Calculated properties

amorphous Si3N4 with 4.3 NH2 and 4.3 NH per nm², reaction N-H* + Ru(dmpd)2 → N-Ru(dmpd)* + Hdmpd (Ru(dmpd)2 = bis(2,4-dimethylpentadienyl)ruthenium) at a full inhibitor layer of acetylacetone (enol) (bound by Hacac + NH2* → C5H7O2* + NH3; 3.4 per nm²), 1.16 nm² cell, gas at 10 Pa by transition-state theory on HSE06-D3(BJ)//r²SCAN+rVV10 (remark: not checked against measurements; from a constrained structure, not a true saddle; its edge-sharing tetrahedra may be unusually reactive; one patch of a glass that a learned potential made; the final products' energy is unknown; the slab has a lower form; with estimated vibrations) → lg(r_net / s⁻¹) per site, competing pathways excluded, T = 150 °C -113.9, lg(r_net / s⁻¹) per site, competing pathways excluded, T = 250 °C -92.6, lg(r_net / s⁻¹) per site, competing pathways excluded, T = 350 °C -78.0
non-crystalline HfO2 with 6.7 surface OH groups per square nanometer, reaction O-H* + Hf(NMe2)4 → O-Hf(NMe2)3* + HNMe2 (Hf(NMe2)4 = tetrakis(dimethylamido)hafnium) at a full inhibitor layer of hexafluoroacetylacetone (enol) (bound by Hhfac + OH* → C5HO2F6* + H2O; 2.5 per nm²), 1.19 nm² cell, gas at 10 Pa by transition-state theory on HSE06-D3(BJ)//r²SCAN+rVV10 (remark: not checked against measurements; a surface atom is drawn up, over an unknown barrier; an unconfirmed saddle; one patch of a glass that a learned potential made; with estimated vibrations) → lg(r_net / s⁻¹) per site, competing pathways excluded, T = 150 °C -28.6, lg(r_net / s⁻¹) per site, competing pathways excluded, T = 250 °C -24.2, lg(r_net / s⁻¹) per site, competing pathways excluded, T = 350 °C -21.2
dehydrated amorphous SiO2 with 1.4 free OH groups per nm² and strained, exposed Si atoms, reaction O-H* + HfCl4 → O-HfCl3* + HCl at a full inhibitor layer of aniline (bound by aniline → C6H6N* + H*; 1.4 per nm²), less one molecule per cell,, 1.45 nm² cell, gas at 10 Pa by transition-state theory on ωB97M-V//r²SCAN+rVV10 (remark: not checked against measurements; one patch of a glass that a learned potential made; the slab has a lower form; with estimated vibrations) → lg(r_net / s⁻¹) per site, competing pathways excluded, T = 150 °C -3.2, lg(r_net / s⁻¹) per site, competing pathways excluded, T = 250 °C -0.4, lg(r_net / s⁻¹) per site, competing pathways excluded, T = 350 °C -0.2
bare ruthenium(0001), reaction HfCp(NMe2)3 → C11H22HfN3* + H* (by C-H scission; HfCp(NMe2)3 = (cyclopentadienyl)tris(dimethylamido)hafnium) at a full inhibitor layer of 2,2,6,6-tetramethyl-3,5-heptanedione (enol) (bound by Hthd → C11H19O2* + ½ H2; 1.9 per nm²), less one molecule per cell,, 1.57 nm² cell, gas at 10 Pa by transition-state theory on r²SCAN+rVV10 (remark: not checked against measurements; assumes that the H is carried off; the inhibitors move aside, over an unknown barrier; with estimated vibrations) → lg(r_net / s⁻¹) per site, competing pathways excluded, T = 150 °C 3.6, lg(r_net / s⁻¹) per site, competing pathways excluded, T = 250 °C 4.1, lg(r_net / s⁻¹) per site, competing pathways excluded, T = 350 °C 4.0
bare tungsten(110), reaction [O]* + MoCl5 → Cl* + [O]MoCl4 at a full inhibitor layer of butanoic acid (bound by nPrCOOH → C4H7O* + O* + ½ H2; 4.0 per nm²), 1.48 nm² cell, gas at 10 Pa by transition-state theory on r²SCAN+rVV10 (remark: not checked against measurements; an unconfirmed saddle; with estimated vibrations) → lg(r_net / s⁻¹) per site, competing pathways excluded, T = 250 °C -6.8, lg(r_net / s⁻¹) per site, competing pathways excluded, T = 400 °C -2.5, lg(r_net / s⁻¹) per site, competing pathways excluded, T = 550 °C -1.4
clean TiN(100), reaction [C4H7O]* + MoF6 → F* + [C4H7O]MoF5* at a full inhibitor layer of butanal (bound by butanal → C4H7O* + ½ H2; 5.6 per nm²), 1.78 nm² cell, gas at 10 Pa by transition-state theory on r²SCAN+rVV10 (remark: not checked against measurements; from a constrained structure, not a true saddle; its electronic state is in doubt; other bonds change too; the adsorbed precursor is ionized, so this holds only at about one per cell; the top may be a constrained point on the way into the layer; with estimated vibrations) → lg(r_net / s⁻¹) per site, competing pathways excluded, T = 250 °C 1.0, lg(r_net / s⁻¹) per site, competing pathways excluded, T = 400 °C 1.3, lg(r_net / s⁻¹) per site, competing pathways excluded, T = 550 °C 1.2
bare Mo(110), reaction [O]* + MoCl5 → Cl* + [O]MoCl4 at a full inhibitor layer of butanoic acid (bound by nPrCOOH → C4H7O* + O* + ½ H2; 3.9 per nm²), 1.54 nm² cell, gas at 10 Pa by transition-state theory on r²SCAN+rVV10 (remark: not checked against measurements; the adsorbed precursor is ionized, so this holds only at about one per cell; with estimated vibrations) → lg(r_net / s⁻¹) per site, competing pathways excluded, T = 250 °C 2.6, lg(r_net / s⁻¹) per site, competing pathways excluded, T = 400 °C 2.6, lg(r_net / s⁻¹) per site, competing pathways excluded, T = 550 °C 2.2
bare copper(111), reaction Ru(tmm)(CO)3 → Ru(CO)3* + tmm* (Ru(tmm)(CO)3 = tricarbonyl(trimethylenemethane)ruthenium) at a full inhibitor layer of 1-hexyne (bound by BuCCH → C6H9* + ½ H2; 6.1 per nm²), 1.48 nm² cell, gas at 10 Pa by transition-state theory on rev-vdW-DF2//r²SCAN+rVV10 (remark: not checked against measurements; from a constrained structure, not a true saddle; the final products' energy is unknown; the inhibitors move aside, over an unknown barrier; with estimated vibrations) → lg(r_net / s⁻¹) per site, competing pathways excluded, T = 150 °C -52.7, lg(r_net / s⁻¹) per site, competing pathways excluded, T = 250 °C -42.7, lg(r_net / s⁻¹) per site, competing pathways excluded, T = 350 °C -35.9
amorphous Al2O3 with 7.2 OH per nm², reaction O-H* + WCl5 → O-WCl4* + HCl at a full inhibitor layer of aniline (bound by aniline + OH* → C6H6N* + H2O; 4.5 per nm²), 1.11 nm² cell, gas at 10 Pa by transition-state theory on r²SCAN+rVV10 (remark: not checked against measurements; from a constrained structure, not a true saddle; one patch of a glass that a learned potential made; the final products' energy is unknown; the slab has a lower form; with estimated vibrations) → lg(r_net / s⁻¹) per site, competing pathways excluded, T = 250 °C -25.5, lg(r_net / s⁻¹) per site, competing pathways excluded, T = 400 °C -20.0, lg(r_net / s⁻¹) per site, competing pathways excluded, T = 550 °C -16.4